crystal & symmetry & method & result \\
\hline
ScZr$_4$Zn & P4/mmm, No. 123 & r2SCAN meta-GGA & unscreened Drude ħω_p 3.32 eV; smallest principal value of unscreened ħω_p 2.54 eV; lowest plasmon energy 15.38 eV; plasmonic quality factor −ε$_1$/ε$_2$ at 633 nm 0.06; solar absorptance of an opaque sample 41 %; light transmittance τ$_v$ of a 10 nm layer 24 % \\
Ti3NbGa2 & P4/mmm & r2SCAN meta-GGA & mean imaginary dielectric constant ε₂ due to interband transitions at wavelengths of 800 to 2500 nm 35 \\